- SnGe4Se5 (Immm): r2SCAN meta-GGA enthalpy of formation -0.2 eV per atom
- monoclinic Be3SeTe2 (Cc, No. 9): vdW-DF3-opt2 (remark: doubtful: it includes the strain energy of another functional's geometry) enthalpy of formation -0.5 eV per atom
- W4Ru3Ir (Fmm2): SCAN (remark: doubtful: it includes the strain energy of another functional's geometry) enthalpy of formation 0.0 eV per atom
- orthorhombic ordered BaZn0.5Mg0.5 (Imm2, No. 44): r2SCAN meta-GGA enthalpy of formation -0.1 eV per atom
- orthorhombic Sn2Ge3Se2Te3 (Imm2, No. 44): DFT (PBEsol) enthalpy of formation -0.2 eV per atom
- monoclinic In3Ag2Y2 (C2/m, No. 12): HSE06 hybrid DFT enthalpy of formation -0.4 eV per atom
- tetragonal SnPb3Se2Te2 (P4/mmm, No. 123): PET-OMat-S (machine-learned potential) enthalpy of formation -0.4 eV per atom
- rhombohedral AlYO3 (R-3c, No. 167): RPA@r²SCAN enthalpy of formation -3.7 eV per atom; vs experiment: AlYO3 (perovskite, Pnma): formation enthalpy = -1813.4 kJ/mol (298 K)
- SrMgZrVO6 (F-43m): DFT-LDA (remark: doubtful: it includes the strain energy of another functional's geometry) enthalpy of formation -3.0 eV per atom
- tetragonal Ga3ZnCo4 (P4/mmm, No. 123): r2SCAN meta-GGA enthalpy of formation -0.1 eV per atom
- monoclinic Ni2Mn (Cm, No. 8): DFT (PBEsol) enthalpy of formation -0.1 eV per atom
- trigonal Al3Ga3As4Sb2 (P3m1, No. 156): HSE06 hybrid DFT enthalpy of formation -0.4 eV per atom
- rhombohedral NiPtTi2Si2 (R3m, No. 160): DFT (PBEsol) enthalpy of formation -0.9 eV per atom
- hexagonal Sn3CuCo (P6_3mc, No. 186): MACE-MPA-0 (machine-learned potential) enthalpy of formation 0.0 eV per atom
- RhPt5Cu4 (P4/mmm): SOGGA (remark: doubtful: it includes the strain energy of another functional's geometry) enthalpy of formation -0.1 eV per atom
- trigonal La2STeH2 (P-3m1, No. 164): MS1 enthalpy of formation -1.5 eV per atom
- LiNbIrAl (F-43m): HSE06 hybrid DFT enthalpy of formation -0.8 eV per atom
- TaP (P-62m): PET-MAD-S 1.6 (machine-learned potential) enthalpy of formation -0.3 eV per atom
- triclinic BiPbAsO5 (P-1, No. 2): r2SCAN meta-GGA enthalpy of formation -1.4 eV per atom
- rhombohedral PdBa2Se (R-3m, No. 166): r2SCAN meta-GGA enthalpy of formation -1.4 eV per atom
- monoclinic C18H8N4O2 (C2/m, No. 12): MACE-MPA-0 (machine-learned potential) (remark: doubtful: it includes the strain energy of another functional's geometry) enthalpy of formation -0.1 eV per atom
- monoclinic V6Hf2SiGe3 (C2, No. 5): r2SCAN meta-GGA enthalpy of formation -0.3 eV per atom
- trigonal Sn2TiSSe5 (P3m1, No. 156): r²SCAN+rVV10 enthalpy of formation -0.7 eV per atom
- monoclinic MoWY2Si2C (Cm, No. 8): SOGGA11 enthalpy of formation -0.7 eV per atom